DFT results

Calculations on Ge1 Si3 Sn2 (space group #119) with PET-MAD-S 1.6 (machine-learned potential) yield a bulk modulus of 64 GPa.
Calculations on CsRbSnCl6 (space group F-43m) with PBE yield a bulk modulus of 9 GPa.
Calculations on Ge2 Hf1 O8 Zr1 (space group #82) with SevenNet-0 (machine-learned potential) yield a bulk modulus of 208 GPa.
With PBEsol, we obtain for Cd3 Hg1 S1 Se3 (space group #160) a bulk modulus of 54 GPa.
Calculations on In4 S1 Te3 (space group #6) with MACE-MPA-0+D3(BJ) (machine-learned potential) yield a bulk modulus of 17 GPa.
With Stillinger-Weber (force field), we obtain for Hg5 Se4 Te1 (space group #119) a bulk modulus of 49 GPa.
With PBE, we obtain for Zn6SSe5 (space group Cm) a bulk modulus of 59 GPa.
Calculations on Al2 In7 Ni6 (space group #146) with PET-OMat-S (machine-learned potential) yield a bulk modulus of 100 GPa.
Calculations on O6 Sn1 Sr2 Zr1 (space group #123) with MACE-MPA-0 (machine-learned potential) yield a bulk modulus of 145 GPa.
Calculations on As1 Ga5 N2 P2 (space group #160) with PET-OMAD-S (machine-learned potential) yield a bulk modulus of 96 GPa.
With SevenNet-0 (machine-learned potential), we obtain for Al1 In1 O6 Y2 (space group #146) a bulk modulus of 127 GPa.
Calculations on Co1 Cu1 P2 Y1 (space group #119) with PBE yield a bulk modulus of 135 GPa.
With PET-MAD-S 1.6 (machine-learned potential), we obtain for Al (space group Fm-3m) a bulk modulus of 83 GPa. When it is measured, the bulk modulus is 76 GPa (polycrystal, average value).
With PET-MAD-S 1.6 (machine-learned potential), we obtain for RbBaI3 (space group Pnma) a bulk modulus of 13 GPa.
With SevenNet-l3i5 (machine-learned potential), we obtain for Li3 Na1 Nb4 O12 (space group #146) a bulk modulus of 94 GPa.
Calculations on anatase-type ZrO2 (space group I41/amd) with PBE yield a bulk modulus of 173 GPa. Experimentally, ZrO2 (ZrO2 type, 7-coordinated, P21/c) has a bulk modulus of 210 GPa.
With EAM (force field), we obtain for CoAg3 (space group Pm-3m) a bulk modulus of 126 GPa.
Calculations on C1 Ga2 S1 (space group #160) with PET-OMAD-S (machine-learned potential) yield a bulk modulus of 91 GPa.
Calculations on C3 Ta2 V1 (space group #139) with PBEsol yield a bulk modulus of 327 GPa.
With PET-OMAD-S (machine-learned potential), we obtain for Sb3 Se8 (space group #148) a bulk modulus of 41 GPa.
With PBEsol, we obtain for Al1 Ga1 In1 N3 (space group #9) a bulk modulus of 174 GPa.
With PET-OMAD-S (machine-learned potential), we obtain for Cd1 In2 (space group #12) (remark: doubtful: it relaxed to a cell whose proportions differ from the given one's by over 8%) a bulk modulus of 42 GPa.
With PBEsol, we obtain for Ge3 Si4 Sn1 (space group #215) a bulk modulus of 75 GPa.
Calculations on Pb3 S3 Se2 Sn2 (space group #12) with PET-OMat-S (machine-learned potential) yield a bulk modulus of 48 GPa.